DFT results

Crystal & Space group & Method & Result \\
\hline
LaCoF7 & #14 & r2SCAN+U & ⟨q_Bader⟩(La) 2.44 e; ⟨q_Bader⟩(Co) 2.05 e; ⟨q_Bader⟩(F) -0.64 e \\
FrCeTe2 & R-3m & r2SCAN+rVV10 & ⟨q_Bader⟩(Fr) 0.76 e; ⟨q_Bader⟩(Ce) 1.73 e; ⟨q_Bader⟩(Te) -1.24 e \\
BaZn2GaP & #107 & DFT-r2SCAN & ⟨q_Bader⟩(Ba) 1.25 e; ⟨q_Bader⟩(Zn) 0.10 e; ⟨q_Bader⟩(Ga) -0.25 e; ⟨q_Bader⟩(P) -1.21 e \\
BaMnSe2 & #14 & r2SCAN+rVV10 & ⟨q_Bader⟩(Ba) 1.44 e; ⟨q_Bader⟩(Mn) 1.08 e; ⟨q_Bader⟩(Se) -1.26 e \\
Na3Sc2IrO6 & #12 & DFT-r2SCAN & ⟨q_Bader⟩(Na) 0.87 e; ⟨q_Bader⟩(Sc) 2.05 e; ⟨q_Bader⟩(Ir) 1.25 e; ⟨q_Bader⟩(O) -1.32 e \\
ordered Sr3Mg1.5Zn0.5 & #11 & DFT-r2SCAN & ⟨q_Bader⟩(Sr) 1.06 e; ⟨q_Bader⟩(Mg) -1.46 e; ⟨q_Bader⟩(Zn) -1.97 e \\
Mn21Si2C6 & #146 & DFT-r2SCAN & ⟨q_Bader⟩(Mn) 0.46 e; ⟨q_Bader⟩(Si) -0.30 e; ⟨q_Bader⟩(C) -1.50 e \\
CoRh2Pt6 & #69 & DFT-r2SCAN & ⟨q_Bader⟩(Co) 0.73 e; ⟨q_Bader⟩(Rh) 0.20 e; ⟨q_Bader⟩(Pt) -0.19 e \\
Sr2ScMoO6 & #14 & r2SCAN+U & ⟨q_Bader⟩(Sr) 1.63 e; ⟨q_Bader⟩(Sc) 2.08 e; ⟨q_Bader⟩(Mo) 2.66 e; ⟨q_Bader⟩(O) -1.33 e \\
La2Au3ZnIn4 & P-4m2 & DFT-r2SCAN & ⟨q_Bader⟩(La) 1.61 e; ⟨q_Bader⟩(Au) -1.26 e; ⟨q_Bader⟩(Zn) -0.15 e; ⟨q_Bader⟩(In) 0.18 e \\
Rb2Ag2VTe4 & #21 & r2SCAN+rVV10 & ⟨q_Bader⟩(Rb) 0.80 e; ⟨q_Bader⟩(Ag) 0.07 e; ⟨q_Bader⟩(V) 1.18 e; ⟨q_Bader⟩(Te) -0.73 e \\
LaMg4Ga2 & P42/mnm & DFT-r2SCAN & ⟨q_Bader⟩(La) 1.37 e; ⟨q_Bader⟩(Mg) 1.18 e; ⟨q_Bader⟩(Ga) -3.05 e \\
Co4Ni & Immm & DFT-r2SCAN & ⟨q_Bader⟩(Co) 0.04 e; ⟨q_Bader⟩(Ni) -0.17 e \\
CaCr2S4 & #74 & DFT-r2SCAN & ⟨q_Bader⟩(Ca) 1.49 e; ⟨q_Bader⟩(Cr) 1.41 e; ⟨q_Bader⟩(S) -1.08 e \\
Rb2BeI4 & #11 & r2SCAN+rVV10 & ⟨q_Bader⟩(Rb) 0.84 e; ⟨q_Bader⟩(Be) 1.62 e; ⟨q_Bader⟩(I) -0.82 e \\
Y2Hf5Ir3 & Cmc21 & DFT-r2SCAN & ⟨q_Bader⟩(Y) 1.49 e; ⟨q_Bader⟩(Hf) 1.23 e; ⟨q_Bader⟩(Ir) -3.05 e \\
Y2Pd2In & #15 & DFT-r2SCAN & ⟨q_Bader⟩(Y) 1.64 e; ⟨q_Bader⟩(Pd) -1.34 e; ⟨q_Bader⟩(In) -0.60 e \\
MgAgBi & #160 & r2SCAN+rVV10 & ⟨q_Bader⟩(Mg) 1.55 e; ⟨q_Bader⟩(Ag) -0.83 e; ⟨q_Bader⟩(Bi) -0.72 e \\
Zr3Zn4Al2 & #12 & DFT-r2SCAN & ⟨q_Bader⟩(Zr) 1.28 e; ⟨q_Bader⟩(Zn) -1.10 e; ⟨q_Bader⟩(Al) 0.28 e \\
MoPt12Al3 & #123 & DFT-r2SCAN & ⟨q_Bader⟩(Mo) 1.29 e; ⟨q_Bader⟩(Pt) -0.64 e; ⟨q_Bader⟩(Al) 2.13 e \\
Ca2LaTaO6 & #7 & DFT-r2SCAN & ⟨q_Bader⟩(Ca) 1.59 e; ⟨q_Bader⟩(La) 2.14 e; ⟨q_Bader⟩(Ta) 2.99 e; ⟨q_Bader⟩(O) -1.38 e \\
Rb3Pu2ZrSe6 & #12 & r2SCAN+rVV10 & ⟨q_Bader⟩(Rb) 0.78 e; ⟨q_Bader⟩(Pu) 1.65 e; ⟨q_Bader⟩(Zr) 1.99 e; ⟨q_Bader⟩(Se) -1.27 e \\
Ti6Bi2N & #164 & DFT-r2SCAN & ⟨q_Bader⟩(Ti) 0.83 e; ⟨q_Bader⟩(Bi) -1.50 e; ⟨q_Bader⟩(N) -1.96 e \\
Co4Al11 & P-1 & DFT-r2SCAN & ⟨q_Bader⟩(Co) -3.85 e; ⟨q_Bader⟩(Al) 1.40 e \\
YFe2GeC & Cmcm & DFT-r2SCAN & ⟨q_Bader⟩(Y) 1.82 e; ⟨q_Bader⟩(Fe) 0.25 e; ⟨q_Bader⟩(Ge) -0.78 e; ⟨q_Bader⟩(C) -1.55 e \\
Tl2PuSnS4 & #10 & r2SCAN+rVV10 & ⟨q_Bader⟩(Tl) 0.59 e; ⟨q_Bader⟩(Pu) 1.89 e; ⟨q_Bader⟩(Sn) 1.17 e; ⟨q_Bader⟩(S) -1.06 e \\
HfVCl6 & #163 & r2SCAN+U+rVV10 & ⟨q_Bader⟩(Hf) 2.49 e; ⟨q_Bader⟩(V) 1.45 e; ⟨q_Bader⟩(Cl) -0.66 e \\
terbium aluminum borate & #155 & DFT-r2SCAN & ⟨q_Bader⟩(Tb) 2.28 e; ⟨q_Bader⟩(Al) 2.61 e; ⟨q_Bader⟩(B) 2.43 e; ⟨q_Bader⟩(O) -1.65 e \\
La5RhSi2 & #62 & DFT-r2SCAN & ⟨q_Bader⟩(La) 1.17 e; ⟨q_Bader⟩(Rh) -1.97 e; ⟨q_Bader⟩(Si) -1.93 e \\
La8FeAg2 & #12 & DFT-r2SCAN & ⟨q_Bader⟩(La) 0.65 e; ⟨q_Bader⟩(Fe) -1.69 e; ⟨q_Bader⟩(Ag) -1.76 e \\
BaLaIr4Ge4 & #123 & DFT-r2SCAN & ⟨q_Bader⟩(Ba) 1.28 e; ⟨q_Bader⟩(La) 1.63 e; ⟨q_Bader⟩(Ir) -0.82 e; ⟨q_Bader⟩(Ge) 0.09 e \\
Ce2Co15Al2 & #166 & DFT-r2SCAN & ⟨q_Bader⟩(Ce) 1.39 e; ⟨q_Bader⟩(Co) -0.39 e; ⟨q_Bader⟩(Al) 1.56 e \\